Calculations on gaseous Zr(NMe2)3(O2CH) (name: tris(dimethylamido)(formato)zirconium) with PBE0-D3(BJ)//ωB97X-D3(BJ) (remark: not checked against measurements) yield a vertical ionization energy of 7.49 eV and an adiabatic ionisation energy of 6.68 eV. Calculations on the aqueous conversion of [SbBr(OH)2(H2O)] (seesaw, singlet) to [SbBr(OH)2] (trigonal pyramidal, singlet) (balanced by liquid water) with PBE0-D3(BJ)/SMD//B3LYP-D4 with no outer waters (remark: not checked against measurements) yield a standard Gibbs energy difference (products − reactants) at 25 °C of -7.3 kJ/mol. Calculations on an O atom (bonded to 3 In; 3.51 Å from the defect) at interstitial H (charge +1; as a hydroxyl; nearest metals Zn at 2.3 Å, Zn at 2.3 Å, In at 2.5 Å, In at 2.6 Å and In at 2.7 Å) in amorphous In-Zn-O with In:Zn = 5:1 with r²SCAN (remark: not checked against measurements; a learned potential made the glass; without the cell's charged background, about 0.2 eV higher per unit of positive charge; with the core hole its sign may differ) yield an initial-state ΔBE(O 1s) vs. the O mean in the defect-free film of -0.32 eV and an O 1s binding energy shift in the initial-state approximation, relative to the same atom without the defect of 0.09 eV. With PBEsol, we obtain for hexagonal Hf [P6_3/mmc] (under (0001)[2-1-10] shear, all other stress components relaxed) a τ_true(γ = 1.4%) of 0.74 GPa, a τ_true(γ = 3.5%) of 1.81 GPa, a τ_true(γ = 7%) of 3.39 GPa, a τ_true(γ = 10.5%) of 4.60 GPa, a τ_true(γ = 14%) of 5.39 GPa and a τ_true(γ = 17.5%) of 5.60 GPa. Calculations on H* on Si-terminated Mo3Si(110) pre-covered with 14.8 Si nm⁻² (surface cell area 1.35 nm²) with RPBE//rev-vdW-DF2 (remark: the same calculation in rev-vdW-DF2 missed its lab check on clean surfaces; the surface itself rearranges; the layer has a lower arrangement that the search missed) yield an E_f [reference species: H2(g)] of -0.17 eV and an adsorption energy penalty vs. the clean surface (positive = weaker binding) of -0.23 eV. Calculations on a Si atom (bonded to 1 P at 2.26 Å and 3 Si at 2.36 to 2.39 Å; bonded to the added P; 2.1 Å into the Si from the interface) at a Si dangling bond (backed by three Si, a centre of the Pb family) with P in place of the Si (charge 0; 0.9 Å into the Si from the interface) in a stack of Si4O5N2 on Si(001) with HSE06 ΔSCF (remark: atoms' shifts narrowly missed their lab check; one small model of the interface; the frozen core made Si's shifts 12% too large in test molecules) yield a Si 2p BE shift (zero at the mean line inside defect-free Si) of 0.41 eV. Calculations on ScCp2Cl adsorbed on Al/Sc-terminated Al3Sc(111) precovered with 10.3 Sc per nm² (surface cell area 2.03 nm²) with optB88-vdW//rev-vdW-DF2 (remark: the same calculation in rev-vdW-DF2 missed its lab check on clean surfaces; the program warned about an electronic state; an adsorbed state may be short-lived; it may split as it lands; it binds differently on the clean surface) yield an adsorption energy penalty vs. the clean surface (positive = weaker binding) of -1.90 eV. Calculations on the reaction N-H* + ZrCp(NMe2)3 → N-Zr(C5H5)(NMe2)2* + HNMe2 (first ligand exchange) on (NH2 + H)/Si(100)-(2×1) at one pair per dimer with all NH2 along the same edge of the row (1.18 nm² supercell) with HSE06-D3(BJ)//r2SCAN+rVV10 (remark: its k-points omit Γ, so the gap may be too wide) yield a vacuum-aligned lowest empty level of the slab after reaction and purge of any gaseous product of -2.44 eV. With HISS, we obtain for O vacancy close to the GaN(0001)/HfO2 interface (a-HfO2/GaN(000-1) N-face, interface 2, 1.5 Å into the a-HfO2, site bonded to 3 Hf) (remark: one site in one model; a nearby site is lower; a lower state of another sort isn't counted; the defect moves or rebonds away from this site; a lower structure may be missing; the same calculation in HSE06 missed its lab check) a +2/+1 trap level above the GaN valence band edge of 0.58 eV. With harmonic transition-state theory on optB88-vdW//rev-vdW-DF2, we obtain for the reaction Ni(dmap)2* → Ni(CH3N(CH3)CH2C(CH3)O)(dmap)* + H* on Al/Ni-terminated NiAl(110) precovered with 2.4 CH3 per nm² (1.64 nm² cell, dmap: 1-dimethylamino-2-propoxide) (remark: the same calculation in rev-vdW-DF2 missed its lab check on clean surfaces' barriers; any barrier to entering the layer is left out; may be too fast, as any rise to the separated fragments isn't counted) a common logarithm of the reaction probability per surface collision from the gas phase at 300 °C, layer blocking not included of 0.0. With harmonic transition-state theory on optB88-vdW//rev-vdW-DF2, we obtain for the reaction Mo(NH3)P(PF3)2* → MoP(PF3)2* + NH3* on Mo/N-terminated β-Mo2N(001) (remark: the same calculation in rev-vdW-DF2 missed its lab check on barriers; the program warned about an electronic state) a lg(k_rev/s⁻¹) at 300 °C, site-normalised, unit coverages of 5.7. Calculations on the aqueous conversion of [Co(C3H4N2)(OH)(H2O)4]²⁺ (octahedral, singlet, ligand bound by 1 ring N, protonated at ring N) to [Co(C3H3N2)(H2O)5]²⁺ (octahedral, quintet, ligand bound by 1 ring N) (balanced by liquid water; ligand, in any protonation state: imidazole) with ωB97M-V/SMD//B3LYP-D4 with 12 explicit outer waters and a learned potential's vibrations (remark: not checked against measurements; unsure by about 10 kJ/mol) yield a standard Gibbs energy difference (products − reactants) at 25 °C of 16.0 kJ/mol. Calculations on vanadium incorporated on the Si sublattice in beta-Si3N4 [P6_3/m] (charge -2, spin 3/2, about Cs symmetry, nucleus: Si with 4 N at 1.63 to 1.76 Å, 2.95 Å from the atom with the most spin, mean of 2 alike) with r2SCAN on HSE06 geometries yield a spin density integrated over the atom's Voronoi cell of 0.043 electrons. With HSE06, we obtain for the Ta_i defect in hafnon (HfSiO4) (remark: a lower state may be missing; spin-orbit coupling matters here, and is left out; less sure for a partly filled d or f shell; the host's gap may be too narrow; this method missed its lab check) a transition level (3+/4+) above E_v of 2.85 eV, a transition level (3+/4+) below E_c of 4.39 eV, a triple donor level (2+/3+) above E_v of 3.82 eV, a triple donor level (2+/3+) below E_c of 3.43 eV, a double donor level (+/2+) above E_v of 4.76 eV and a double donor level (+/2+) below E_c of 2.48 eV. Calculations on an O atom (of a hydroxyl; neighbours Ga at 1.89 Å (which has 4 O), In at 2.23 Å (6 O); H at 0.975 Å; 0.98 Å from the defect) at interstitial H (charge +1; as a hydroxyl; nearest metals Ga at 2.5 Å, In at 2.7 Å, In at 3.0 Å, Zn at 3.0 Å and Ga at 3.1 Å) in amorphous In-Ga-Zn oxide (In:Ga:Zn = 1:2:1) (1 eV broadening, energy scale calibrated to ZnO's measured peak) with r2SCAN with a full core hole (remark: such values missed their lab check; a learned potential made the glass) yield an onset energy of the oxygen K-edge NEXAFS spectrum at the 0.25 Mb level of 534.07 eV, a spectral centroid E_c of the oxygen K-edge absorption in the range 528 to 548 eV of 539.40 eV, an O K-edge NEXAFS peak position (1st of 3) of 536.8 eV, an O K-edge absorption peak energy (2nd of 3 peaks) of 539.2 eV and an oxygen K-edge NEXAFS peak position (3rd peak out of 3) of 545.0 eV. Calculations on the aqueous species VO(NH3)(OH)(H2O)3⁺ (six-coordinate octahedral, total spin 1/2) with B3LYP-D4/C-PCM with 12 explicit outer waters yield a mean vanadium–ammonia bond length of 2.127 Å, a V–oxo bond length (avg.) of 1.602 Å, a mean V–O(hydroxo) distance of 1.897 Å, a ⟨r(V–OH2)⟩ of 2.180 Å, a no. of H-bonds donated to outer H₂O of 7 and a number of H-bonds accepted by the solute from the outer waters of 3. With r²SCAN, we obtain for substitutional Be on the Ga site at the As core of the vacancy Frank partial in cubic GaAs [F-43m] (1/3⟨111⟩ partial dislocation, line along ⟨110⟩, fault in the (111) plane, core configuration of lowest energy found, periodic images of the defect 16.0 Å apart along the line) (remark: not checked against measurements; includes the potential of a charged line, which depends on the cell) an ε(+1/-1) − E_VBM,bulk at the core of 0.40 eV. Calculations on the Pt(CH2CHCH2)2 + HBr → Pt(CH2CHCH2)Br + CH3CHCH2 TS (protolysis, gas phase) (reaction path with spin multiplicity 1) with ωB97X-D3(BJ) yield a breaking Pt–C bond length of 2.13 Å, a Mayer bond order for the Pt-C bond being cleaved of 1.46, a breaking H–Br bond length of 1.92 Å, a Mayer bond order for the H-Br bond being cleaved of 0.41, a forming Pt–Br bond length of 3.30 Å and a Mayer's bond order for the nascent platinum-bromine bond of 0.13. With ωB97X-D3(BJ), we obtain for an intermediate of the gas-phase addition Mo((CH3)3CN)2(N(CH3)2)2 + BH3 → MoH(BH2NC(CH3)3)((CH3)3CN)(N(CH3)2)2 (2S+1 = 1, both reactant-side and product-side bonds present) a length of the B–H bond that is cleaved in the reaction of 1.25 Å, a Mayer bond order (MBO) of the B–H bond cleaved during the reaction of 0.72, a r(Mo–H) for the bond made in the reaction of 2.13 Å, a molybdenum-hydrogen bond order from Mayer analysis for the bond that the reaction forms of 0.25, a r(B–N) for the bond made in the reaction of 1.56 Å and a boron-nitrogen bond order from Mayer analysis for the bond that the reaction forms of 0.70. Calculations on an In atom (bonded to 5 O; to 6 O without the defect; 3.68 Å from the defect) at an O vacancy with one H 3.7 Å away (charge -1; as H on metal; the missing O was bonded to 1 In and 2 Ga; the metals nearest to the vacant site are In at 1.5 Å, In at 2.0 Å, In at 2.4 Å, In at 3.3 Å and Ga at 3.3 Å) in amorphous In-Ga oxide (In:Ga = 1:1) with LAK on r2SCAN geometries (remark: such values missed their lab check, which had only other elements; a learned potential made the glass; it may ionize in a larger cell; metals trap two of the electrons, and in HSE06 such forms are almost never as stable as charge +1) yield a ¹¹⁵In quadrupolar coupling constant C_Q of 273 MHz. Calculations on gaseous AlH2Ph (name: dihydrido(phenyl)aluminium) with binary-encounter-Bethe (BEB) theory on Hartree-Fock orbitals with an ωB97M-V threshold (remark: this method missed its lab check) yield a maximum total ionisation cross section by electron impact of 16.3 Å². Calculations on the reaction Cu* + THF(g) → Cu(THF)* at a top Cu atom (originally bonded to 3 Cl) on (110) CuCl surface (1.60 nm² surface cell) with ωB97M-V//r2SCAN+rVV10 (remark: not checked against measurements; the whole slab distorted, so it may not be the real surface) yield a reaction energy of the ligand uptake step of -0.92 eV. Calculations on the etch step CF3I(g) → CF3 (on 1 Ga) + I (on 1 Ga), where the CF3 is held only through its F, with no bond from its C to the surface (CF3I breaking its C-I bond) on unpassivated GaN(10-10) surface (0.99 nm² surface cell) with r2SCAN+rVV10 (remark: a far lower form of the product probably exists) yield a ΔE_ZPE for forming the product from the separated reactants of -0.04 eV. Calculations on the Ag_Si defect in 3C-SiC (3C polytype, charge -2, spin 1/2, about C3v symmetry, nucleus: C with 4 Si at 1.87 to 1.90 Å, 6.4 Å from the atom with the most spin, mean of 3 alike) with HSE06 yield a principal ¹³C hyperfine coupling constant of smallest magnitude of 7.29 MHz, a principal ¹³C hyperfine coupling constant of intermediate magnitude of 7.33 MHz, an A(¹³C) principal value (largest in magnitude) of 11.2 MHz and a core contribution to A_iso(¹³C) of -1.24 MHz.